DFT results

An ordered monolayer of the sulfonic acid C8H18O3S (R-SO3H → RSO3* + ½ H2, R = octyl) on (0001) face of bare ruthenium (molecular coverage 3.97 nm⁻², 1 per periodic cell) was studied in r2SCAN+rVV10 on rev-vdW-DF2 geometries (remark: not checked against measurements), where its average reaction energy per adsorbate (uncoated surface and gas as reference, negative = favourable) equals -2.68 eV and its work function of the surface without the monolayer equals 5.17 eV.

Within optB88-vdW//r2SCAN+rVV10, the reaction MoCl5 → MoCl4* + Cl* on hydroxylated monoclinic ZrO2(-111), with 4.5 bridging OH per nm² (1.33 nm² cell) (remark: r2SCAN+rVV10 missed its lab check on barriers; an unconfirmed saddle; other bonds change too; the saddle may be that of another motion) is found to have an ETS − E(separated reactants) of -2.73 eV.